Formula, Symmetry, Functional, Result
tetragonal Ti2Pd3Cu, P4mm, r²SCAN, modulus of rigidity (G) 57.6 GPa; Young's modulus 156 GPa; Poisson ratio 0.35; calculated density 8.99 g/cm³; inverse volume compressibility 174 GPa; universal elastic anisotropy index 2.6
BaCu2SnS4, P3121, r²SCAN, first-order pressure coefficient of the electronic gap 45.8 meV/GPa; computed V(dE_g/dV) -2.70 eV; computed derivative of the smallest direct gap with respect to ln V -2.65 eV; inverse volume compressibility 59.0 GPa
monoclinic CaIn2F6, C2/c, r²SCAN, incompressibility 70 GPa
Pd9AuZn2, P4/mmm, r²SCAN, avg. Bader charge (Pd) -0.11 e; avg. Bader charge (Au) -0.16 e; avg. Bader charge (Zn) 0.58 e
trigonal Rb2Pb2Ge2O7, P-3m1, r²SCAN, single-crystal elastic constant C11 106 GPa; single-crystal elastic constant C12 40.0 GPa; single-crystal elastic constant C13 13.3 GPa; single-crystal elastic constant C33 58.1 GPa; single-crystal elastic constant C44 16.5 GPa; single-crystal elastic constant C14 -4.1 GPa
orthorhombic Tl2CuCl2F2, Cmce, r2SCAN+U+rVV10, maximum sphere-projected spin moment 0.70 μ_B; energy of the most stable non-altermagnetic spin configuration with respect to the most stable altermagnetic one -4.8 meV per magnetic atom
Pd6CuSb, P4/mmm, r²SCAN, ħω_p 3.92 eV; r.m.s. Fermi speed 3.76 ×10⁵ m/s; interconnect figure of merit ρλ 13.4 ×10⁻¹⁶ Ω m²; lowest free-carrier plasma energy 3.62 eV; ħω_p (max) 4.46 eV; figure of merit ρλ along the optimal transport axis 9.97 ×10⁻¹⁶ Ω m²
Heusler Co2FeGe, Fm-3m, r²SCAN, Co–Fe nearest-neighbor distance 2.47 Å; Co–Ge nearest-neighbor distance 2.47 Å